| Formula | Symmetry | System | Method | Remark | Result |
|---|---|---|---|---|---|
| SrMg₂AuAg | Fmm2, #42 | - | r2SCAN+SOC | - | atomic volume 24.1 Å³ per atom |
| glaserite-type Cs₁.₅Na₀.₅MoO₄ | - | - | DFT (PBEsol) | - | mean clamped-ion dielectric constant 2.935; direction-averaged n(0) 1.713; birefringence (ne − no) 0.039 |
| ScInSe₃ | P2₁/m, #11 | - | r2SCAN+D3(BJ)+SOC | - | calculated Eg 1.47 eV |
| ordered GaP₀.₂₅As₀.₅Sb₀.₂₅ | P4̄2m, #111 | - | r2SCAN meta-GGA | without LO-TO splitting | highest Γ-point phonon frequency 329 cm^-1 |
| Be2HgZnTe4 | P3m1 | - | HISS+SOC | - | elastic-constant Debye temperature TD 237.9 K |
| MgPdO3 | P6322 | - | DFT-LDA | doubtful: it includes the strain energy of another functional's geometry | enthalpy of formation -1.49 eV per atom |
| Al₃PAsSb | Imm2, #44 | - | PET-OMat-S (machine-learned potential) | - | G_Hill 35.47 GPa; Hill-averaged Young's modulus 89.79 GPa; ν (Hill average) 0.266; Vickers hardness HV from an empirical formula 5.356 GPa; aggregate compressional wave velocity VP 5.662 km/s; vt (polycrystal) 3.199 km/s |
| NiAs-type magnesium selenide | P6₃/mmc, #194 | ε_biax = +3% in the (0001) plane | vdW-DF-C09 | - | E(ε) − E(0) 15.89 meV/atom; average in-plane normal stress (+ tensile, − compressive) 3.939 GPa |
| Mn₂CuMoO₆ | R3, #146 | - | DFT (PBEsol) | - | frequency of the lowest Γ-point optical mode (negative values denote imaginary frequencies) -35.51 cm^-1 |
| Zr₂PtIrSi₂ | Pmn2₁, #31 | - | DFT (PBEsol) | - | atomic volume 15.9 Å³ per atom |
| SnPbAuCl₇ | P1, #1 | - | PET-MAD-S 1.6 (machine-learned potential) | without LO-TO splitting | highest Γ-point phonon frequency 336 cm^-1 |
| KCuCl₂ | R3̄m, #166 | ε_biax = +2% in the (0001) plane | r2SCAN meta-GGA | - | frequency of the lowest Γ-point optical mode (negative values denote imaginary frequencies) 86.74 cm^-1; mean clamped-ion dielectric constant 2.214; direction-averaged n(0) 1.488; birefringence (ne − no) 0.123 |
| HfTa₂NbC₄ | Pmmm, #47 | - | PET-OMAD-S (machine-learned potential) | - | atomic volume 11.2 Å³ per atom |
| Ag₂HfBr₅Cl | Cm, #8 | - | r2SCAN+rVV10 | - | enthalpy of formation -1.31 eV per atom |
| CdY₄Se₇ | Cm, #8 | - | GW (G₀W₀@PBEsol) | - | calculated Eg 1.52 eV |
| NaSrSCl | R3m, #160 | - | DFT (PBEsol) | - | static dielectric constant 8.6 |